ZrP₂O₆H₂ (P-3m1), -1.6% biaxial strain in the (0001) plane
functional: r2SCAN+D3(BJ)
directional harmonic mean hole mass ⟨1/m_h*⟩⁻¹: 1.809 mₑ
strain energy: 4.666 meV atom⁻¹
avg. in-plane stress (+ = tension): -3.517 GPa

C₃Se₂ (Cmce)
functional: TASK
directional harmonic mean hole mass ⟨1/m_h*⟩⁻¹: 0.756 mₑ

HfSn₃O₈ (C222), on the lattice of Sn3GeO8
functional: SG4
directional harmonic mean hole mass ⟨1/m_h*⟩⁻¹: 2.191 mₑ

MgRb₂Cl₂Br₂ (I4/mmm)
functional: optPBE-vdW
directional harmonic mean hole mass ⟨1/m_h*⟩⁻¹: 1.939 mₑ
Hill shear modulus: 9.68 GPa
Young's modulus E in the Hill approximation: 25.36 GPa
stiffness matrix element C11: 41.54 GPa
stiffness matrix element C12: 14.97 GPa

MoAl₆O₁₂ (R-3)
functional: PBEsol
remark: doubtful
directional harmonic mean hole mass ⟨1/m_h*⟩⁻¹: 0.989 mₑ

Zn₇CdS₇Se (P3m1)
functional: PBEsol+D3(BJ)
directional harmonic mean hole mass ⟨1/m_h*⟩⁻¹: 0.436 mₑ

Ag3TeS3F (R3m)
functional: r2SCAN
directional harmonic mean hole mass ⟨1/m_h*⟩⁻¹: 0.737 mₑ
Hill shear modulus: 4.45 GPa
Young's modulus E in the Hill approximation: 12.88 GPa
stiffness matrix element C11: 58.90 GPa
stiffness matrix element C12: 33.87 GPa

LaAg₂SbTe₃S (Pm), on the lattice of Na2LaSbTe3S
functional: r2SCAN+D3(BJ)+SOC
directional harmonic mean hole mass ⟨1/m_h*⟩⁻¹: 0.303 mₑ

MnN₂O₂ (P-3m1)
functional: rev-vdW-DF2
remark: doubtful
directional harmonic mean hole mass ⟨1/m_h*⟩⁻¹: 6.126 mₑ

ZnSiO₃ (Pmma)
functional: SOGGA
remark: doubtful
directional harmonic mean hole mass ⟨1/m_h*⟩⁻¹: 1.798 mₑ

AgGaS2 (R-3m), +1.5% shear strain between [11-20] and [1-100]
functional: r2SCAN
remark: doubtful
directional harmonic mean hole mass ⟨1/m_h*⟩⁻¹: 0.580 mₑ

Al6Sb5As (Cm)
functional: r2SCAN
directional harmonic mean hole mass ⟨1/m_h*⟩⁻¹: 0.209 mₑ

C₈H₁₆N₂O₈S₂ (P-1)
functional: HISS
remark: doubtful
directional harmonic mean hole mass ⟨1/m_h*⟩⁻¹: 7.944 mₑ

Al₂In₃B₃P₈ (P222), +1% biaxial strain in the (010) plane
functional: r2SCAN
directional harmonic mean hole mass ⟨1/m_h*⟩⁻¹: 0.263 mₑ
strain energy: 1.832 meV atom⁻¹
avg. in-plane stress (+ = tension): 1.623 GPa

HfZnCu₂S₄ (Pmn2₁)
functional: BLYP
directional harmonic mean hole mass ⟨1/m_h*⟩⁻¹: 1.086 mₑ

Sr₄Ba₂N₃H₃ (C2/m), +1.5% biaxial strain in the (010) plane
functional: HSE03
remark: doubtful
directional harmonic mean hole mass ⟨1/m_h*⟩⁻¹: 1.880 mₑ